First-principles data

a vacancy of S in free-standing monolayer 2H-WS2; dielectric-dependent range-separated hybrid r²SCAN; preferred charge state when the Fermi level lies at the middle of the band gap 0.00 e; maximum stable charge state 0.00 e; q$_{min}$ (stable charge states) -1 e
Hf on W's site beside an adatom of H in free-standing monolayer 2H-WSe2; rev-vdW-DF2; preferred charge state when the Fermi level lies at the middle of the band gap -1 e
Cr on B's site in free-standing monolayer h-BN; HSE06; preferred charge state when the Fermi level lies at the middle of the band gap 0.00 e; maximum stable charge state 0.00 e; q$_{min}$ (stable charge states) -1 e
interstitial Cr inside the layer in free-standing monolayer 2H-MoS2; dielectric-dependent range-separated hybrid r²SCAN; preferred charge state when the Fermi level lies at the middle of the band gap 0.00 e; maximum stable charge state 1 e; q$_{min}$ (stable charge states) -1 e
O at the Te position paired with a vacancy of Te across the layer in a free-standing 2H-MoTe$_2$ monolayer; r²SCAN+rVV10; preferred charge state when the Fermi level lies at the middle of the band gap 0.00 e
CO substituting for Se in freestanding monolayer 2H-MoSe$_2$; HSE06; preferred charge state when the Fermi level lies at the middle of the band gap 0.00 e; maximum stable charge state 0.00 e; q$_{min}$ (stable charge states) -1 e